DFT results

According to ωB97M-V//r2SCAN+rVV10 with a CCSD(T) cluster correction, the etch step (*O)2SiF(OH) + HF(g) + HF(g) → (*O)SiF2(OH) + *OH + HF(g) (HF breaking the Si-O back bond, with a second HF as the proton's relay) on amorphous SiO2 with 4.1 OH per nm² (at a site where one Si atom starts bonded to F at 1.59, O at 1.59, O at 1.61, O at 1.63 Å, 1.45 nm² cell) (remark: r2SCAN+rVV10 missed its lab check on barriers; a better way to the gas may need less; one patch of a glass that a learned potential made; one site of one small amorphous model; the reference surface relaxed to a lower form; the surface is metastable, as it has a lower form) has an overall barrier including desorption (largest rise from any state to a later one) of 1.08 eV.
At the CCSD(T)//ωB97X-D3(BJ) level, the gas-phase dissociative ionization e⁻ + MgMe(OH) → Mg(OH)⁺ + CH3 + 2 e⁻ (remark: not checked against measurements) shows a 0 K thermochemical limit for the reaction of 10.12 eV.
At the PBEsol + Kubo-Greenwood level, randomly distributed Ni_Al substitutional defects in AlNi [#221] (2.8 defects per 100 lattice sites, i.e. 6% of the Al sublattice, static lattice, directionally averaged) (remark: not checked against measurements) shows an electrical resistivity in the T → 0 limit of 10.2 μΩ·cm and a residual electrical resistivity normalized by defect concentration of 3.6 μΩ cm per % of sites.
At the rev-vdW-DF2 level, the band of the O-H stretch of hydrogen-bonded OH bonded to two Hf (one mode per cell) at the reacting site before the step O-H* + ZnEt2 → O-ZnEt* + C2H6 on hydroxylated monoclinic HfO2(-111), with 2.3 terminal OH and 2.3 bridging OH per nm² (1.3 nm² cell) shows a mean bond distance of the stretching bonds of 1.012 Å.
According to r2SCAN+rVV10, dichlorobis(cyclopentadienyl)hafnium adsorbed on β-Si$_3$N$_4$(0001) with 6.0 OH/nm² and 6.0 NH/nm² (slab cell with a surface area of 1.50 nm²) (remark: the slab has a lower form) has a shortest distance from the molecule's Cl to the surface's H of 2.28 Å and a net Bader charge of the adsorbed molecule of 0.06 e.
At the DFT-HSE06 level, chlorine incorporated in place of oxygen in an amorphous oxide of In, Ga and Zn in the atomic ratio 1:3:6 (remark: a learned potential made the glass; not checked against measurements; some of its traps are shallow in r2SCAN, and may ionise in a larger cell) shows a standard deviation of the ε(+1/-1) transition level across defect sites of 0.43 eV.
At the HSE06 on r2SCAN geometries level, an In atom (bonded to 5 O; 3.73 Å from the defect) at interstitial H (charge +1; as a hydroxyl; nearest metals In at 2.5 Å, In at 2.7 Å, In at 2.8 Å, In at 2.8 Å and In at 2.9 Å) in amorphous InZnO_x (In/Zn = 5/1) (remark: such values missed their lab check, which had only other elements; a learned potential made the glass) shows a QCC C_Q for In-115 of 314 MHz.
According to ωB97M(2)//PBE0-D3(BJ), the gas-phase reaction Ag(NEt2) → AgH + EtN=CHMe (remark: not checked against measurements) has a one-step activation enthalpy at 298 K of 149.0 kJ mol⁻¹.
According to HSE06-D3(BJ)//r2SCAN+rVV10, the etch step (*Si)(*SiH)2SiH + NH3(g) → (*Si)(*SiH)SiH(NH2) + *SiH2 (NH3 breaking the Si-Si chain bond) on slab of Si(110) whose top-layer atoms are each capped with one H (1.25 nm² slab model) (remark: not checked against measurements) has an energy change on adsorption of the intact reactant (negative if bound) of -0.16 eV and a ΔE$_{rxn}$ from isolated reactants to product of 0.64 eV.
According to r2SCAN+rVV10, wurtzite-type Al$_{0.75}$Sc$_{0.25}$N with zinc substituted on 2.08% and silicon on 2.08% of the cation sites (zero stress, one Al$_{34}$Sc$_{12}$SiZnN$_{48}$ SQS supercell, coherent switching path through the planar layered-hexagonal structure) (remark: not checked against measurements) has a transition-state energy for polarization switching, relative to the initial polar state of 127.4 meV per formula unit, an energy of the polarization-reversed state with respect to the starting state, for a fixed dopant arrangement of 7.5 meV per formula unit and a c-axis spontaneous polarization, half the polarization change on switching of 118.2 μC/cm2.
At the rev-vdW-DF2 level, SiCl2I adsorbed on Si-terminated HfSi(210) (axes b < c < a) shows a net atoms-in-molecules (AIM) charge of the adsorbate of -0.79 e, a work-function difference between the surface with and without the adsorbate, one adsorbate per 1.07 nm² of 0.48 eV and a harmonic ν$_{max}$ of the adsorbate of 483 cm^-1.
At the scalar-relativistic CCSD(T) level, a pair of neutral Al and In atoms in vacuum (state: lowest found, energy reference: free atoms) (remark: not checked against measurements) shows an interaction energy at a separation of 0.2 Å of 11317.5 eV, an interaction energy at a separation of 0.25 Å of 6962.8 eV, an interaction energy at a separation of 0.3 Å of 4618.4 eV, an interaction energy at a separation of 0.35 Å of 3220.0 eV, an interaction energy at a separation of 0.4 Å of 2277.9 eV and an interaction energy at a separation of 0.45 Å of 1635.1 eV.